Task: estimate the ωB97M-V/SMD//B3LYP-D4 result for the second intermediate in the aqueous cleavage of the Si-F bond of SiH3-F by water (3 further explicit waters, in pure water, associative path; at this point: adduct).
Answer: WBI(Si–F_leaving) 0.42, intrinsic atomic orbital (IAO) charge on the Si center 1.07 e, IAO-derived partial atomic charge on the F being displaced -0.70 e and WBI(Si–O, new bond) 0.46

Task: estimate the ωB97M-V/SMD//B3LYP-D4 result for the intermediate in the aqueous cleavage of the Si-F bond of Si(OSiH3)3-F (a cluster model of fluorinated SiO2) by NH3 (3 further explicit waters, etchant at 1 mol/L, associative path; at this point: adduct).
Answer: WBI(Si–F_leaving) 0.48, intrinsic atomic orbital (IAO) charge on the Si center 1.89 e, IAO-derived partial atomic charge on the F being displaced -0.61 e and WBI(Si–N, new bond) 0.46

Q: What does ωB97M-V/SMD//B3LYP-D4 give for the first transition state in the aqueous cleavage of the Si-F bond of Si(OH)2F-F by water (helped by HF) (3 further explicit waters, etchant at 1 mol/L, associative path; at this point: Si-O forms and H transfer)?
A: The WBI(Si–F_leaving) is 0.59, the intrinsic atomic orbital (IAO) charge on the Si center is 2.03 e, the IAO-derived partial atomic charge on the F being displaced is -0.61 e and the WBI of the forming Si–O bond is 0.14.

Task: estimate the ωB97M-V/SMD//B3LYP-D4 result for the second transition state in the aqueous cleavage of the Si-F bond of Si(SiH3)3-F (a cluster model of silicon after a halogen's etch) by water (helped by NH3) (3 further explicit waters, etchant at 1 mol/L, associative path; at this point: Si-F breaks).
Answer: WBI(Si–F_leaving) 0.15, intrinsic atomic orbital (IAO) charge on the Si center 0.62 e and IAO-derived partial atomic charge on the F being displaced -0.70 e

Task: estimate the ωB97M-V/SMD//B3LYP-D4 result for the second transition state in the aqueous cleavage of the Si-F bond of Si(SiH3)3-F (a cluster model of silicon after a halogen's etch) by OH⁻ (no further explicit waters, etchant at 1 mol/L, associative path; at this point: Si-F breaks).
Answer: WBI(Si–F_leaving) 0.12, intrinsic atomic orbital (IAO) charge on the Si center 0.61 e and IAO-derived partial atomic charge on the F being displaced -0.80 e

Task: estimate the ωB97M-V/SMD//B3LYP-D4 result for the intermediate in the aqueous cleavage of the Si-F bond of Si(SiH3)3-F (a cluster model of silicon after a halogen's etch) by OH⁻ (3 further explicit waters, etchant at 1 mol/L, associative path; at this point: adduct).
Answer: WBI(Si–F_leaving) 0.36, intrinsic atomic orbital (IAO) charge on the Si center 0.61 e, IAO-derived partial atomic charge on the F being displaced -0.69 e and WBI(Si–O, new bond) 0.46

Q: What does ωB97M-V/SMD//B3LYP-D4 give for the intermediate in the aqueous cleavage of the Si-F bond of SiH2(SiH3)-F (a cluster model of silicon after a halogen's etch) by acid hydrolysis with H3O⁺ (3 further explicit waters, etchant at 1 mol/L, associative path; at this point: adduct)?
A: The WBI(Si–F_leaving) is 0.53, the intrinsic atomic orbital (IAO) charge on the Si center is 0.90 e, the IAO-derived partial atomic charge on the F being displaced is -0.64 e and the WBI(Si–O, new bond) is 0.18.

Task: estimate the ωB97M-V/SMD//B3LYP-D4 result for the first transition state in the aqueous cleavage of the Si-F bond of Si(SiH3)3-F (a cluster model of silicon after a halogen's etch) by water (helped by NH3) (3 further explicit waters, etchant at 1 mol/L, associative path; at this point: Si-O forms and H transfer).
Answer: WBI(Si–F_leaving) 0.44, intrinsic atomic orbital (IAO) charge on the Si center 0.56 e, IAO-derived partial atomic charge on the F being displaced -0.67 e and WBI of the forming Si–O bond 0.30

Q: What does ωB97M-V/SMD//B3LYP-D4 give for the second transition state in the aqueous cleavage of the Si-F bond of Si(OSiH3)3-F (a cluster model of fluorinated SiO2) by OH⁻ (3 further explicit waters, etchant at 1 mol/L, associative path; at this point: Si-F breaks)?
A: The WBI(Si–F_leaving) is 0.24, the intrinsic atomic orbital (IAO) charge on the Si center is 1.90 e and the IAO-derived partial atomic charge on the F being displaced is -0.64 e.

Q: What does ωB97M-V/SMD//B3LYP-D4 give for the first transition state in the aqueous cleavage of the Si-F bond of Si(OH)F2-F by acid hydrolysis with H3O⁺ (3 further explicit waters, etchant at 1 mol/L, associative path; at this point: Si-O forms)?
A: The WBI(Si–F_leaving) is 0.63, the intrinsic atomic orbital (IAO) charge on the Si center is 2.07 e, the IAO-derived partial atomic charge on the F being displaced is -0.58 e and the WBI of the forming Si–O bond is 0.24.

Q: What does ωB97M-V/SMD//B3LYP-D4 give for the intermediate in the aqueous cleavage of the Si-F bond of Si(OH)2F-F by OH⁻ (3 further explicit waters, etchant at 1 mol/L, associative path; at this point: adduct)?
A: The WBI(Si–F_leaving) is 0.48, the intrinsic atomic orbital (IAO) charge on the Si center is 1.95 e and the IAO-derived partial atomic charge on the F being displaced is -0.67 e.

Q: What does ωB97M-V/SMD//B3LYP-D4 give for the first transition state in the aqueous cleavage of the Si-F bond of Si(SiH3)3-F (a cluster model of silicon after a halogen's etch) by OH⁻ (4 further explicit waters, etchant at 1 mol/L, associative path; at this point: Si-O forms and H transfer)?
A: The WBI(Si–F_leaving) is 0.51, the intrinsic atomic orbital (IAO) charge on the Si center is 0.55 e, the IAO-derived partial atomic charge on the F being displaced is -0.64 e and the WBI of the forming Si–O bond is 0.16.